First-principles data

Formula, Symmetry, Theory, Result
tetragonal Hf3Ag5, "P4/mmm, #123", r²SCAN, interband contribution to ε2 at 0.5 eV 68; interband contribution to ε2 at 0.75 eV 59; interband contribution to ε2 at 1 eV 53; interband contribution to ε2 at 1.25 eV 36; interband contribution to ε2 at 1.5 eV 32; interband contribution to ε2 at 2 eV 26
Sr3Ca2Al9, R-3m, r²SCAN, interband contribution to ε2 at 3 eV 13; interband contribution to ε2 at 5 eV 4.8
cubic Dy3Ni6Al2, "Im-3m, #229", r²SCAN, interband contribution to ε2 at 3 eV 10; interband contribution to ε2 at 5 eV 6.2
orthorhombic ZrAg3, "Pmmn, #59", r²SCAN, interband contribution to ε2 at 3 eV 8.7; interband contribution to ε2 at 5 eV 8.7
hexagonal Nb3AlB8, "P6/mmm, #191", r²SCAN, interband contribution to ε2 at 0.5 eV 72; interband contribution to ε2 at 0.75 eV 53; interband contribution to ε2 at 1 eV 32; interband contribution to ε2 at 1.25 eV 30; interband contribution to ε2 at 1.5 eV 26; interband contribution to ε2 at 2 eV 20
monoclinic Hf3Pd2Zn4, "C2/m, #12", r²SCAN, interband contribution to ε2 at 0.5 eV 75; interband contribution to ε2 at 0.75 eV 48; interband contribution to ε2 at 1 eV 37; interband contribution to ε2 at 1.25 eV 31; interband contribution to ε2 at 1.5 eV 26; interband contribution to ε2 at 2 eV 23
tetragonal Fe3Co, "P4/nmm, #129", r²SCAN, interband contribution to ε2 at 3 eV 17; interband contribution to ε2 at 5 eV 5.6
tetragonal MgRuGe4, "I4/mcm, #140", r²SCAN, interband contribution to ε2 at 0.5 eV 14; interband contribution to ε2 at 0.75 eV 18; interband contribution to ε2 at 1 eV 19; interband contribution to ε2 at 1.25 eV 27; interband contribution to ε2 at 1.5 eV 27; interband contribution to ε2 at 2 eV 25